Task: estimate the PBEsol result for the (010) facet of CoFe intermetallic in No. 11 (5.9 Å slab).
Answer: work function Φ 4.97 eV

Task: estimate the PBEsol result for zinc blende GeSi in No. 216.
Answer: ρ 3.897 g cm⁻³, avg. NN distance r_NN 2.407 angstrom, average bond length from Ge to its 4 closest atoms 2.407 angstrom and average bond length from Si to its 4 closest atoms 2.407 angstrom

Q: What does LDA give for the (100) facet of S4TeZn5 in No. 119 (3.9 Å slab)?
A: The calculated minimum direct band gap is 1.675 eV.

Q: What does r2SCAN+SOC give for a 2D sheet of ZrTiSe4 (zirconium titanium selenide) in No. 10 (3 ML) (remark: doubtful)?
A: The mean density of states in a window of roughly ±0.2 eV centred on E_F is 0.110 states/eV per atom.

Q: What does PBEsol give for the (100) surface of PtIrSi2 in Pmn21 (3.5 Å film)?
A: The avg. NN distance r_NN is 2.364 angstrom, the distance between the top and bottom atomic planes of the slab is 2.439 angstrom and the shortest interatomic distance d_min is 2.364 angstrom.

Task: estimate the WC result for the (001) surface of CdO in Fm-3m (16.3 Å film) (remark: doubtful: it includes the strain energy of another functional's geometry).
Answer: specific surface energy 0.63 J/m^2
Measurements on CdO (Fm-3m) find a mean surface energy of 0.5 J/m² (rough surface enthalpy from heat of dissolution of powder, heat of solution calorimetry).

Q: What does PBEsol give for a neutral Se monovacancy (next to 3 Ge and 3 Sb) in a sheet of Ge2Sb2Se5 (calculated in a cell of 36 atoms)?
A: The calculated gap between the highest occupied and lowest unoccupied levels is 0.000 eV.

Task: estimate the PBE+D3(BJ) result for a 2D sheet of Hf3S4Se2 in No. 8 (2 ML).
Answer: VBM depth below vacuum 5.87 eV

Q: What does optB88-vdW give for Ag2CdHgAs2S6 in P1?
A: The mean atomic volume is 22.8 Å³/atom.

Q: What does PBE give for the (010) surface of HfZr3O8 in Immm (3.5 Å film)?
A: The specific surface energy is 1.86 J/m^2.

Task: estimate the PET-MAD-S 1.6 (machine-learned potential) result for AsPRu2 in No. 31.
Answer: mean atomic volume 14.4 Å³/atom

Q: What does PBEsol give for ZnNi3O4 (zinc nickel oxide) in No. 166?
A: The largest on-site spin moment is 1.279 μB.

Q: What does PBEsol give for Ba3ZrRu2O9 in P63/mmc?
A: The mean density of states in a window of roughly ±0.4 eV centred on E_F is 0.449 states/eV per atom.

Q: What does MACE-MPA-0 (machine-learned potential) give for Bi2BrCd2IS4 in No. 8?
A: The G_Hill is 13.71 GPa, the Hill Young's modulus E_H is 34.45 GPa, the highest Γ-point phonon frequency of the simulation cell is 301.7 cm^-1, the CdBiS2Br–CdBiS2I mixing energy (C2/m endmembers as reference) is -0.244 meV atom⁻¹, the Voigt-Reuss-Hill Poisson ratio ν_VRH is 0.256 and the v_L (polycrystal) is 2.664 km s⁻¹.

Q: What does PBEsol+D3 give for C substituting for N in Ca2AuN in P21/m (1 in 8) (remark: doubtful: it includes the strain energy of another functional's geometry)?
A: The substitution energy E_sub is 4.36 eV.

Task: estimate the PET-OMat-S+D3(BJ) (machine-learned potential) result for S-site Cl (site 7 of 7) in S7SeW4 in No. 156 (substituted fraction x = 1/21).
Answer: substitution energy E_sub 0.81 eV

Q: What does PBE give for a neutral Re monovacancy in ReAg2Cl6 (rhenium silver chloride) in No. 148 (calculated in a cell of 36 atoms)?
A: The calculated gap between the highest occupied and lowest unoccupied levels is 0.000 eV.

Task: estimate the PBE+D3(BJ) result for Si-site B (site 4 of 4) in C3Ge2Si4Sn in No. 8 (substituted fraction x = 1/12).
Answer: mean density of states in a window of roughly ±0.4 eV centred on E_F 0.114 states/eV per atom

Q: What does PBEsol give for Li2TaNbO6 (lithium tantalum niobium oxide) in No. 148?
A: The Debye temperature from elastic constants is 610.0 K.

Task: estimate the PBEsol result for CdZnSSe in Pmm2 (under +0.75% of biaxial strain in the (100) plane ({100} on the underlying tetragonal axes)).
Answer: a 3.968 angstrom, cell length b 4.085 angstrom and c-axis length 5.830 angstrom

Task: estimate the r²SCAN result for Te substituting for Sb (next to 4 In) in In4AlN2Sb3 in Cm (1 in 9) (remark: doubtful: it includes the strain energy of another functional's geometry).
Answer: substitution energy E_sub -0.68 eV

Task: estimate the PBE result for Si-site Sn in CoSi2 (cobalt silicide) in No. 139 (doped at 1 in 16, biaxially strained by -1.2% in the (001) plane).
Answer: mean density of states in a window of roughly ±0.4 eV centred on E_F 0.365 states/eV per atom

Task: estimate the PBE result for the (001) facet of Ni3Sn4 intermetallic in No. 12 (15.0 Å slab).
Answer: mean density of states in a window of roughly ±0.2 eV centred on E_F 0.559 states/eV per atom

Task: estimate the PW91 result for a thin film exposing the (001) face of CoPt intermetallic (~9 Å thick ({10-10} of the parent hexagonal lattice)).
Answer: mean density of states in a window of roughly ±0.2 eV centred on E_F 1.246 states/eV per atom, spin polarization near E_F -65.90 % and largest on-site spin moment 1.966 μB